{"formula": "CoAuSn2", "sg": "P-3m1", "case": "Ru substituting for Co, 1 in 9", "xc": "HSE06", "mean density of states in a window of roughly ±0.4 eV centred on E_F [states/eV per atom]": 0.410}
{"formula": "Al5 In3 P6 Sb2", "sg": "Cm", "case": "V_Sb⁰ defect (next to 4 Al), 48-atom cell, chemical potentials of the pure elements", "xc": "PBEsol", "remark": "doubtful: it relaxed to a cell whose proportions differ from the given one's by over 8%", "defect formation enthalpy ΔH_f [eV]": 1.4}
{"formula": "gallium aluminum phosphide Ga4Al3P7", "sg": "Imm2", "case": "P_Al⁰ defect (site 1 of 2), 28-atom simulation cell", "xc": "LC-ωPBE", "remark": "doubtful", "computed width of the largest electronic gap close to E_F [eV]": 3.566}
{"formula": "SrIrIn2Ga2 intermetallic", "sg": "Pmma", "xc": "HSE06", "mean density of states in a window of roughly ±0.4 eV centred on E_F [states/eV per atom]": 0.236}
{"formula": "lithium carbide LiC6", "sg": "P6/mmm", "xc": "r²SCAN", "lattice constant a [Å]": 4.309, "c lattice constant [Å]": 3.661, "density ρ [g cm⁻³]": 2.228, "average nearest-neighbour interatomic distance [Å]": 1.562, "shortest interatomic distance [Å]": 1.434, "lab value": "a = 4.305 Å (X-ray powder diffraction)"}
{"formula": "MgZrRhIn intermetallic", "sg": "F-43m", "xc": "sX-LDA", "computed E_g (direct) [eV]": 1.042, "direction-averaged hole mass m_h (harmonic mean) [mₑ]": 0.788}
{"formula": "NbAu2 intermetallic", "sg": "I4/mmm", "case": "(001) face, film 12.1 angstroms in thickness", "xc": "HSE06", "computed E_g [eV]": 0.0}
{"formula": "Ba4 Br1 F1 N2", "sg": "R-3m", "case": "S_N defect, substituted fraction x = 1/8", "xc": "vdW-DF2", "remark": "doubtful", "total spin magnetic moment of the cell [Bohr magnetons]": 0.000, "largest atomic spin magnetic moment [Bohr magnetons]": 0.000}
{"formula": "V4Mo3", "sg": "R-3m", "case": "(0001) surface, 18.6 Å film", "xc": "PET-OMAD-S (machine-learned potential)", "surface formation energy [J m⁻²]": 3.1}
{"formula": "francium iron fluoride Fr3FeF6", "sg": "Fm-3m", "xc": "HSE06", "lattice constant a [Å]": 9.702, "density ρ [g cm⁻³]": 6.102, "average nearest-neighbour interatomic distance [Å]": 2.346, "shortest interatomic distance [Å]": 1.947}
{"formula": "magnesium manganese tin oxide MgMn2SnO6", "sg": "R3", "xc": "r²SCAN", "largest atomic spin magnetic moment [Bohr magnetons]": 4.093}
{"formula": "La7RuPt4 intermetallic", "sg": "Cm", "case": "Ni_Pt defect (site 4 of 4), substituted fraction x = 1/12", "xc": "HSEsol", "mean density of states in a window of roughly ±0.4 eV centred on E_F [states/eV per atom]": 0.603}